formula & symmetry & method & remark & net spin moment [μ_B/atom] \\
\hline
Hf₂Pt₂SnGe & I4̄2d, No. 122 & r2SCAN+rVV10 & - & 0.00 \\
CsLuHf₂O₆ & Pmm2, No. 25 & r²SCAN & - & 0.00 \\
monoclinic LaTaO₄ & P2₁/c, No. 14 & r²SCAN & - & 0.00 \\
CsGaTe₂ & C2/c, No. 15 & r²SCAN & - & 0.00 \\
calcite-type ScBO₃ & R3̄c, No. 167 & HSEsol & - & 0.00 \\
Sr₃PbAl₂Sb₂O₁₂ & P4̄m2, No. 115 & r²SCAN & - & 0.00 \\
WRe₂Pt₂C₂ & P6₃/mmc, No. 194 & r²SCAN & - & 0.00 \\
NiB & I41/amd & r²SCAN & - & 0.00 \\
NaAgGeS3 & Cc & r2SCAN+rVV10 & - & 0.00 \\
Nb₃C₂Se₂ & P6₃mc, No. 186 & r2SCAN+rVV10 & - & 0.00 \\
Ti₂BN & P3̄m1, No. 164 & r²SCAN & the magnetic order is undecided & 0.07 \\
NaLiCdSiTe₄ & I4̄, No. 82 & HSE06+D3 & - & 0.00 \\